## BiTiLa2O6 [R3, No. 146]
GGA-PBE results
remark: doubtful: it includes the strain energy of another functional's geometry
formation energy: -2.63 eV per atom

## Sc2InAl2N5 [R-3m], +2% uniaxial strain along [0001], other dimensions held
MACE-MPA-0 (machine-learned potential) results
remark: without LO-TO splitting
highest phonon wavenumber at q = 0 (without LO–TO splitting): 646 cm-1